Computed values

Calculations on CH3C(C)C(C)CH3(a) → CH3C(C)C(C)CH2(a) + H(a) on the Ru(0001) facet with harmonic transition-state theory on rev-vdW-DF2 (remark: this method missed its lab check on barriers) yield a log10 k_fwd (s⁻¹) at 200 °C of 6.2, a log10 k_fwd (s⁻¹) at 300 °C of 7.3, a log10 k_fwd (s⁻¹) at 400 °C of 8.2 and a base-10 logarithm of the per-site reverse rate constant in s⁻¹ at 300 °C and unit coverages of 6.0.

With optB88-vdW//rev-vdW-DF2, we obtain for the reaction MoCp(CO)2(NO)* → Mo(cyclo[CCHCHCHCH])(CO)2(NO)* + H* on Mo(110) precovered with 11.4 H per nm² (cell cross-section 1.75 nm^2) (remark: the same calculation in rev-vdW-DF2 missed its lab check on clean surfaces' barriers; the barrier may be too high, as the path starts above the reactants' lowest state) an energy of the activated complex relative to the reactant in the gas phase of -3.28 eV and a transition-state energy relative to that on the clean surface, both referenced to the gas phase of 0.63 eV.

Calculations on an O atom (in C9H17N2O3Zr; bonded to O and C; one of 2 alike) of the adsorbed product of the step O-Zr(C5H5)(NMe2)2* + O3 → O-Zr(NMe2)2(C5H5O3)* (earlier: ZrCp(NMe2)3 binds at O-H and loses NMe2 as HNMe2) on hydroxylated (-111) face of monoclinic-phase ZrO2 bearing 4.5 bridging OH groups per square nanometer (areal coverage of 0.75 per square nanometer) with r²SCAN ΔSCF on r²SCAN+rVV10 geometries (remark: not checked against measurements; the product may have lower forms) yield an oxygen 1s binding energy shift excluding final-state relaxation (measured from O bonded to one neighbouring O in O3 vapour) of -1.64 eV.

With DFT-r2SCAN, we obtain for an Ir dopant on a Ga site (Ir_{Ga}) in monoclinic InGaZnO4 (IGZO) (P2/m) (no cation disorder, net spin moment per supercell 0 μB in charge state +2 and 1 μB in charge state +1) a mass-weighted atomic displacement between the relaxed +2 and +1 charge states of 2.91 amu^½ Å and a max. atomic displacement, +2/+1 of 0.18 Å.

Calculations on a P dopant on a Ge site (P_{Ge}) in cristobalite-like germanium diselenide (I-42d) with DD-RSH-CAM yield a dNN(P–Se) at q = +1 of 2.22 Å, a P off-site displacement, q = +1 of 0.01 Å, a dNN(P–Se) at q = -1 of 2.30 Å and a P off-site displacement, q = -1 of 0.47 Å.

With rev-vdW-DF2, we obtain for gaseous Zr(C4H14NSi2)(OiPr)(C5H5)2 (C4H14NSi2 has SMILES C[SiH](C)[N-][SiH](C)C) (from the crystal with space group P21/c, 4 formula units per primitive cell, an ordered model of a disordered crystal) a μ of 2.45 D, a d_avg(Zr–O) of 1.958 Å, a d_avg(Zr–N) of 2.131 Å and a d_avg(Zr–C) of 2.578 Å.

Calculations on a Si atom (in Cl2Si; bonded to 2 Cl, and to 2 N of the surface) of the adsorbed product of the step N-H* + N-SiCl3* → (N)2SiCl2* + HCl (earlier: SiCl4 binds at N-H and loses Cl as HCl) on β-Si3N4 (0001) facet functionalized with NH2 at 6.0/nm² and NH at 6.0/nm² (areal coverage of 0.67 per square nanometer) with r²SCAN ΔSCF on r²SCAN+rVV10 geometries (remark: not checked against measurements; the product may have lower forms) yield a XPS chemical shift of Si 2p3/2 vs. Si bonded to 4 Cl in SiCl4(g) of -3.79 eV, a Si 2p3/2 initial-state shift vs. Si bound to 4 Cl in SiCl4(g) of -2.59 eV and a final-state contribution to the Si 2p3/2 core-level shift relative to Si bonded to 4 Cl in gas-phase SiCl4 of -1.20 eV.

With PBE0-D3(BJ)//ωB97X-D3(BJ), we obtain for the gas-phase bond fission of C2F yielding CF + C (parent molecule: fluoroethynyl radical) (remark: not checked against measurements) a bond cleavage energy at 0 K of 5.45 eV.